r2SCAN with half a core hole run on amorphous In-Ga-Zn-O (In:Ga:Zn = 2:1:3), O atom (neighbours In at 2.04 Å (which has 4 O), In at 2.13 Å (5 O), In at 2.18 Å (6 O)), quenched, defect-free, sample ID 3, 1 eV broadening applied, energy calibrant: measured ZnO peak (remark: not checked against measurements; a learned potential made the glass) finished: σ_peak (O K-edge absorption, 1st of 3 peaks) = 0.71 Mb, maximum cross-section σ_max of O K-edge absorption peak 2 of 3 = 0.80 Mb, O K-edge NEXAFS cross section at the 3rd of 3 maxima = 1.11 Mb
DFT (r2SCAN) run on sapphire (Al₂O₃), complex formed by a vacant aluminum site and hafnium substituting for aluminum, q = -2 finished: atoms-in-molecules (AIM) charge of one aluminum atom 0.9 Å from the defect's center = 2.51 e, atoms-in-molecules (AIM) charge of one oxygen atom 1.1 Å from the defect's center = -1.57 e, atoms-in-molecules (AIM) charge of one oxygen atom 1.8 Å from the defect's center = -1.67 e, atoms-in-molecules (AIM) charge of one oxygen atom 2.0 Å from the defect's center = -1.67 e, atoms-in-molecules (AIM) charge of one oxygen atom 2.2 Å from the defect's center = -1.67 e, atoms-in-molecules (AIM) charge of one oxygen atom 2.4 Å from the defect's center = -1.67 e